Simulation summary

When Ca4N2HCl [R-3m] is calculated with DFT-r2SCAN, the density is 2.660 g/cm³, the mean distance to the nearest neighbour is 2.519 Å, the lattice constant a is 3.615 Å, the lattice constant c is 37.21 Å and the mean distance from the Ca site to its first shell of neighbours is 2.505 Å.

When platinum dibismuthide (PtBi2) [C2/m, no. 12] is calculated with DFT-PBEsol, the density is 13.49 g/cm³, the mean distance to the nearest neighbour is 2.826 Å, the lattice constant a is 12.81 Å, the lattice constant b is 4.198 Å, the lattice constant c is 5.746 Å and the β of the conventional cell is 102.3 °. When PtBi2 (pyrite, Pa-3) is measured, the density is 13.526 g/cm³ (298 K).

We ran DFT-HSE06 on MgHgTe2 [Pmn21, no. 31] and found that its density is 5.775 g/cm³ and its mean distance to the nearest neighbour is 2.807 Å.

We ran DFT-r2SCAN on YNbS4 [C2/c] and found that its density is 3.957 g/cm³, its mean distance to the nearest neighbour is 2.441 Å, its lattice constant a is 7.865 Å, its lattice constant b is 13.49 Å, its lattice constant c is 6.134 Å and its β of the conventional cell is 126.9 °.

We ran DFT-r2SCAN on RuIrCu2Al2 [Fmm2, no. 42] and found that its density is 9.741 g/cm³, its mean distance to the nearest neighbour is 2.416 Å, its lattice constant a is 4.655 Å, its lattice constant b is 9.162 Å, its lattice constant c is 7.584 Å and its mean distance from the Ir site to its 13 nearest neighbours is 2.755 Å.

When Gd3O2F4 [I4/mmm, no. 139] is calculated with DFT-PBEsol, the density is 8.181 g/cm³, the mean distance to the nearest neighbour is 2.243 Å, the lattice constant a is 3.599 Å, the lattice constant c is 18.17 Å and the mean distance from the O site to its 9 nearest neighbours is 2.666 Å.

We ran DFT-HSE06 on Rb2K2AgAuSb2 [Pm] and found that its density is 4.520 g/cm³, its mean distance to the nearest neighbour is 3.168 Å, its lattice constant a is 6.800 Å, its lattice constant b is 13.15 Å, its lattice constant c is 6.798 Å and its β of the conventional cell is 105.5 °.

When β-oxygen is calculated with r2SCAN+D3(BJ), the density is 1.529 g/cm³ and the mean distance to the nearest neighbour is 1.205 Å. In experiments on it, the density is 1.495 g/cm³ (β, crystallographic).

When Sc4SiO8 [C2/m, no. 12] is calculated with DFT-r2SCAN, the density is 3.762 g/cm³, the mean distance to the nearest neighbour is 1.918 Å, the lattice constant a is 12.68 Å, the lattice constant b is 3.078 Å, the lattice constant c is 9.458 Å and the β of the conventional cell is 126.6 °.

We ran DFT-r2SCAN on Cd2SnS3 [Immm, no. 71] and found that its density is 5.609 g/cm³, its mean distance to the nearest neighbour is 2.727 Å, its lattice constant a is 3.927 Å, its lattice constant b is 5.652 Å, its lattice constant c is 11.73 Å and its mean distance from the Cd site to its 6 nearest neighbours is 2.763 Å.

We ran DFT-PBEsol on Na2InAlTe4 [I-4, no. 82] and found that its density is 4.117 g/cm³, its mean distance to the nearest neighbour is 2.756 Å, its lattice constant a is 7.220 Å, its lattice constant c is 10.80 Å and its mean distance from the Te site to its 4 nearest neighbours is 2.900 Å.

When CsRhS2 [R-3m, no. 166] is calculated with DFT-PBEsol, the density is 5.771 g/cm³, the mean distance to the nearest neighbour is 2.630 Å, the lattice constant a is 3.734 Å, the lattice constant c is 21.44 Å and the mean distance from the Cs site to its 6 nearest neighbours is 3.311 Å.

We ran DFT-PBEsol on MgLaFe2Sb2 [P-3m1] and found that its density is 7.178 g/cm³, its mean distance to the nearest neighbour is 2.728 Å, its lattice constant a is 4.386 Å and its mean distance from the Fe site to its 7 nearest neighbours is 2.656 Å.

When Ca2In6Cd [P-3m1, no. 164] is calculated with DFT-PBEsol, the density is 6.299 g/cm³, the mean distance to the nearest neighbour is 3.014 Å, the lattice constant a is 6.402 Å, the lattice constant c is 6.546 Å and the mean distance from the Ca site to its 18 nearest neighbours is 3.697 Å.

We ran DFT-PBEsol on Sr2BiSbO6 [C2/m, no. 12] and found that its density is 6.788 g/cm³, its mean distance to the nearest neighbour is 2.135 Å, its lattice constant a is 10.13 Å, its lattice constant b is 5.907 Å, its lattice constant c is 5.968 Å and its β of the conventional cell is 124.4 °.

We ran DFT-r2SCAN on Cu6NbVTe8 [P-4m2, no. 115] and found that its density is 6.137 g/cm³, its mean distance to the nearest neighbour is 2.579 Å, its lattice constant a is 8.394 Å, its lattice constant c is 5.936 Å and its mean distance from the Nb site to its 10 nearest neighbours is 2.842 Å.